First-principles data

NaCuF4 in P21
functional: r2SCAN+rVV10
formation energy per atom: -2.19 eV per atom

WTa2UC4 in P6_3/mmc
functional: DFT-r2SCAN
formation energy per atom: -0.43 eV per atom

cotunnite-type plumbous bromide
functional: r2SCAN+rVV10
formation energy per atom: -1.05 eV per atom
observed: formation enthalpy -278.7 kJ/mol (orthorhombic, 298 K)

(C4H4N2)(Br2) in Immm
functional: r2SCAN+D4
formation energy per atom: 0.04 eV per atom